DFT results

Calculations on a pair of neutral Be and In atoms in vacuum (lowest-lying state found, measured from the free-atom dissociation limit) with scalar-relativistic PBE0 (remark: not checked against measurements) yield an interaction energy at a separation of 0.125 Å of 8973.1 eV, an interaction energy at a separation of 0.15 Å of 6530.9 eV, an interaction energy at a separation of 0.2 Å of 3878.9 eV, an interaction energy at a separation of 0.25 Å of 2474.7 eV, an interaction energy at a separation of 0.3 Å of 1634.5 eV and an interaction energy at a separation of 0.35 Å of 1118.3 eV.

With scalar-relativistic Hartree-Fock, we obtain for a pair of neutral Ni and Re atoms in vacuum (lowest-lying state found, measured from the free-atom dissociation limit) (remark: not checked against measurements; lacks spin-orbit coupling, which matters here) an interaction energy at a separation of 1 Å of 143.9 eV, an interaction energy at a separation of 1.1 Å of 89.03 eV, an interaction energy at a separation of 1.2 Å of 56.65 eV, an interaction energy at a separation of 1.3 Å of 37.46 eV, an interaction energy at a separation of 1.4 Å of 25.67 eV and an interaction energy at a separation of 1.5 Å of 18.12 eV.

Calculations on a pair of neutral Li and Ca atoms in vacuum (lowest-lying state found, measured from the free-atom dissociation limit) with scalar-relativistic MP2 (remark: not checked against measurements) yield an interaction energy at a separation of 1.3 Å of 9.756 eV, an interaction energy at a separation of 1.4 Å of 7.468 eV, an interaction energy at a separation of 1.5 Å of 5.918 eV, an interaction energy at a separation of 1.6 Å of 4.823 eV, an interaction energy at a separation of 1.8 Å of 3.363 eV and an interaction energy at a separation of 2 Å of 2.386 eV.

With scalar-relativistic r²SCAN, we obtain for a pair of neutral Zn and Re atoms in vacuum (lowest-lying state found, measured from the free-atom dissociation limit) (remark: not checked against measurements; lacks spin-orbit coupling, which matters here) an interaction energy at a separation of 1 Å of 162.9 eV, an interaction energy at a separation of 1.1 Å of 102.4 eV, an interaction energy at a separation of 1.2 Å of 65.23 eV, an interaction energy at a separation of 1.3 Å of 42.27 eV, an interaction energy at a separation of 1.4 Å of 27.39 eV and an interaction energy at a separation of 1.5 Å of 17.75 eV.

With scalar-relativistic MP2, we obtain for a pair of neutral S and Cu atoms in vacuum (lowest-lying state found, measured from the free-atom dissociation limit) (remark: not checked against measurements) an interaction energy at a separation of 0.6 Å of 506.3 eV, an interaction energy at a separation of 0.7 Å of 278.3 eV, an interaction energy at a separation of 0.8 Å of 157.4 eV, an interaction energy at a separation of 0.9 Å of 93.04 eV, an interaction energy at a separation of 1 Å of 57.03 eV and an interaction energy at a separation of 1.1 Å of 35.46 eV.

Calculations on an isolated pair of neutral Xe atoms (lowest electronic state found, relative to the separate atoms) with scalar-relativistic LDA (remark: the same calculation in r2SCAN missed its lab check on noble gases' repulsion below 80 eV) yield an interaction energy at a separation of 0.35 Å of 10330.3 eV, an interaction energy at a separation of 0.4 Å of 7205.7 eV, an interaction energy at a separation of 0.45 Å of 5166.0 eV, an interaction energy at a separation of 0.5 Å of 3796.2 eV, an interaction energy at a separation of 0.6 Å of 2099.6 eV and an interaction energy at a separation of 0.7 Å of 1270.4 eV.

With scalar-relativistic Hartree-Fock, we obtain for a pair of neutral Zn and Ge atoms in vacuum (lowest-lying state found, measured from the free-atom dissociation limit) (remark: not checked against measurements) an interaction energy at a separation of 0.6 Å of 839.4 eV, an interaction energy at a separation of 0.7 Å of 485.3 eV, an interaction energy at a separation of 0.8 Å of 293.7 eV, an interaction energy at a separation of 0.9 Å of 172.7 eV, an interaction energy at a separation of 1 Å of 102.9 eV and an interaction energy at a separation of 1.1 Å of 63.74 eV.

With scalar-relativistic Hartree-Fock, we obtain for an isolated pair of neutral N and Al atoms (lowest electronic state found, relative to the separate atoms) (remark: not checked against measurements) an interaction energy at a separation of 0.3 Å of 985.7 eV, an interaction energy at a separation of 0.35 Å of 684.7 eV, an interaction energy at a separation of 0.4 Å of 484.6 eV, an interaction energy at a separation of 0.45 Å of 349.7 eV, an interaction energy at a separation of 0.5 Å of 257.4 eV and an interaction energy at a separation of 0.6 Å of 148.1 eV.

With scalar-relativistic r²SCAN, we obtain for a pair of neutral C and Se atoms in vacuum (lowest-lying state found, measured from the free-atom dissociation limit) (remark: not checked against measurements) an interaction energy at a separation of 0.9 Å of 56.56 eV, an interaction energy at a separation of 1 Å of 31.70 eV, an interaction energy at a separation of 1.1 Å of 15.75 eV, an interaction energy at a separation of 1.2 Å of 5.832 eV, an interaction energy at a separation of 1.3 Å of -0.110 eV and an interaction energy at a separation of 1.4 Å of -3.496 eV.

With scalar-relativistic ωB97M-V, we obtain for a pair of neutral Rh and Ta atoms in vacuum (lowest-lying state found, measured from the free-atom dissociation limit) (remark: not checked against measurements) an interaction energy at a separation of 0.35 Å of 10879.6 eV, an interaction energy at a separation of 0.4 Å of 7435.5 eV, an interaction energy at a separation of 0.45 Å of 5163.5 eV, an interaction energy at a separation of 0.5 Å of 3627.6 eV, an interaction energy at a separation of 0.6 Å of 1929.7 eV and an interaction energy at a separation of 0.7 Å of 1095.8 eV.

Calculations on a pair of neutral Sn and Tl atoms in vacuum (lowest-lying state found, measured from the free-atom dissociation limit) with scalar-relativistic MP2 (remark: not checked against measurements; lacks spin-orbit coupling, which matters here) yield an interaction energy at a separation of 2 Å of 3.253 eV, an interaction energy at a separation of 2.2 Å of 0.392 eV, an interaction energy at a separation of 2.4 Å of -1.157 eV and an interaction energy at a separation of 2.6 Å of -1.801 eV.

Calculations on a pair of neutral Sc and Br atoms in vacuum (lowest-lying state found, measured from the free-atom dissociation limit) with scalar-relativistic LDA (remark: not checked against measurements) yield an interaction energy at a separation of 0.25 Å of 7951.9 eV, an interaction energy at a separation of 0.3 Å of 5183.9 eV, an interaction energy at a separation of 0.35 Å of 3583.8 eV, an interaction energy at a separation of 0.4 Å of 2546.3 eV, an interaction energy at a separation of 0.45 Å of 1785.0 eV and an interaction energy at a separation of 0.5 Å of 1284.5 eV.

Calculations on an isolated pair of neutral Cd and Re atoms (lowest electronic state found, relative to the separate atoms) with scalar-relativistic MP2 (remark: not checked against measurements; lacks spin-orbit coupling, which matters here) yield an interaction energy at a separation of 1.1 Å of 173.5 eV, an interaction energy at a separation of 1.2 Å of 113.3 eV, an interaction energy at a separation of 1.3 Å of 75.22 eV, an interaction energy at a separation of 1.4 Å of 50.77 eV, an interaction energy at a separation of 1.5 Å of 35.27 eV and an interaction energy at a separation of 1.6 Å of 23.98 eV.

Calculations on a pair of neutral C and Te atoms in vacuum (lowest-lying state found, measured from the free-atom dissociation limit) with scalar-relativistic Hartree-Fock (remark: not checked against measurements) yield an interaction energy at a separation of 1.6 Å of 0.592 eV and an interaction energy at a separation of 1.8 Å of -1.440 eV.

Calculations on an isolated pair of neutral Ca and Mo atoms (lowest electronic state found, relative to the separate atoms) with scalar-relativistic CCSD(T) (remark: not checked against measurements) yield an interaction energy at a separation of 0.8 Å of 313.6 eV, an interaction energy at a separation of 0.9 Å of 191.2 eV, an interaction energy at a separation of 1 Å of 122.0 eV, an interaction energy at a separation of 1.1 Å of 78.93 eV, an interaction energy at a separation of 1.2 Å of 52.02 eV and an interaction energy at a separation of 1.3 Å of 34.12 eV.

With scalar-relativistic ωB97M-V, we obtain for a pair of neutral Rh and Cd atoms in vacuum (lowest-lying state found, measured from the free-atom dissociation limit) (remark: not checked against measurements) an interaction energy at a separation of 0.35 Å of 8481.6 eV, an interaction energy at a separation of 0.4 Å of 5819.7 eV, an interaction energy at a separation of 0.45 Å of 4172.1 eV, an interaction energy at a separation of 0.5 Å of 3091.6 eV, an interaction energy at a separation of 0.6 Å of 1765.9 eV and an interaction energy at a separation of 0.7 Å of 1011.5 eV.